First-principles data

DFT (PBEsol) run on rock-salt zirconium mononitride, +4.5% biaxial strain in the (110) plane, other dimensions held finished: mean nearest-neighbor separation = 2.328 angstrom, minimum distance from N to its nearest neighbors = 2.328 angstrom, maximum first-shell N–neighbour separation r_max = 2.378 angstrom
DFT (PBEsol) run on Ti3Ir3GeSi2 (space group No. 174), +2% biaxial strain in the (0001) plane, other dimensions held finished: mean nearest-neighbor separation = 2.523 angstrom, minimum distance from Si to its nearest neighbors = 2.436 angstrom, maximum first-shell Si–neighbour separation r_max = 2.707 angstrom
r2SCAN meta-GGA run on ZrSi2O6 (space group No. 21), +3.6% biaxial strain in the (001) plane, other dimensions held finished: mean nearest-neighbor separation = 1.681 angstrom, minimum distance from Zr to its nearest neighbors = 1.988 angstrom, maximum first-shell Zr–neighbour separation r_max = 1.988 angstrom
r2SCAN meta-GGA run on ZrTi3Si3Ge (space group No. 6), +2.4% biaxial strain in the (001) plane, other dimensions held finished: mean nearest-neighbor separation = 2.578 angstrom, minimum distance from Zr to its nearest neighbors = 2.689 angstrom, maximum first-shell Zr–neighbour separation r_max = 2.974 angstrom
DFT (PBEsol) run on ScTi3C4 (space group No. 65), +3% biaxial strain in the (010) plane, other dimensions held finished: mean nearest-neighbor separation = 2.172 angstrom, minimum distance from Sc to its nearest neighbors = 2.231 angstrom, maximum first-shell Sc–neighbour separation r_max = 2.305 angstrom
DFT (PBEsol) run on Rb2TeCl3Br3 (space group No. 160), +4.5% uniaxial strain along [11-20], other dimensions held finished: mean nearest-neighbor separation = 2.845 angstrom, minimum distance from Cl to its nearest neighbors = 2.542 angstrom, maximum first-shell Cl–neighbour separation r_max = 2.545 angstrom
DFT (PBE) run on Mg2ZrSiO6 (space group R3), on the lattice of Mg2GeSiO6 finished: mean nearest-neighbor separation = 1.855 angstrom, average Zr-site bond length (6 nearest neighbors) = 2.091 angstrom
DFT (PBEsol) run on SnSi9 (space group No. 119), +1% uniaxial strain along [001], other dimensions held finished: mean nearest-neighbor separation = 2.391 angstrom, minimum distance from Si to its nearest neighbors = 2.368 angstrom, maximum first-shell Si–neighbour separation r_max = 2.545 angstrom
DFT (PBE) run on HfZr2CN2 (space group No. 44), +3.6% shear strain between [001] and [100] finished: mean nearest-neighbor separation = 2.259 angstrom, minimum distance from Hf to its nearest neighbors = 2.245 angstrom, maximum first-shell Hf–neighbour separation r_max = 2.361 angstrom
DFT (PBEsol) run on hcp nickel, +1.6% uniaxial strain along [1-100], other dimensions held finished: mean nearest-neighbor separation = 2.447 angstrom, minimum distance from Ni to its nearest neighbors = 2.447 angstrom, maximum first-shell Ni–neighbour separation r_max = 2.476 angstrom
PBE+D3(BJ) run on VSeS (space group No. 187), on the lattice of WSeS finished: mean nearest-neighbor separation = 2.402 angstrom, average V-site bond length (6 nearest neighbors) = 2.415 angstrom
DFT (PBEsol) run on AuAlO2 (space group No. 12), on the lattice of AuCrO2 finished: mean nearest-neighbor separation = 1.982 angstrom, average Al-site bond length (6 nearest neighbors) = 1.949 angstrom
rev-vdW-DF2 run on SbTe2 (space group No. 164), on the lattice of NiTe2 finished: mean nearest-neighbor separation = 2.801 angstrom, average Sb-site bond length (6 nearest neighbors) = 2.801 angstrom
DFT (PBEsol) run on MnCoNi6 (space group P4/mmm), +1.6% biaxial strain in the (001) plane, other dimensions held finished: mean nearest-neighbor separation = 2.471 angstrom, minimum distance from Co to its nearest neighbors = 2.459 angstrom, maximum first-shell Co–neighbour separation r_max = 2.505 angstrom
DFT (PBEsol) run on HfV2GeO8 (space group No. 115), on the lattice of HfZr2GeO8 finished: mean nearest-neighbor separation = 1.950 angstrom, average V-site bond length (4 nearest neighbors) = 1.931 angstrom
DFT (PBEsol) run on TiSn2S6, two-dimensional structure, +1.5% biaxial strain in its plane finished: mean nearest-neighbor separation = 2.502 angstrom, thickness between the outermost atoms = 2.923 angstrom, minimum distance from Ti to its nearest neighbors = 2.453 angstrom, maximum first-shell Ti–neighbour separation r_max = 2.478 angstrom